SnNi3S4 [P-43m] was studied in GAM (remark: without LO-TO splitting), where its highest-frequency Γ mode without LO–TO splitting equals 338 cm^-1.

Within SevenNet-l3i5 (machine-learned potential), Co2IrNi3Ga2 [P-4m2] (remark: without LO-TO splitting) is found to have a highest-frequency Γ mode without LO–TO splitting of 245 cm^-1.

Hf2VWC4 [C2/m, monoclinic] was studied in SevenNet-0 (machine-learned potential) (remark: without LO-TO splitting), where its highest-frequency Γ mode without LO–TO splitting equals 675 cm^-1.

Within PET-OMat-S (machine-learned potential), TiV2Cu [P4mm] (remark: without LO-TO splitting) is found to have a highest-frequency Γ mode without LO–TO splitting of 263 cm^-1.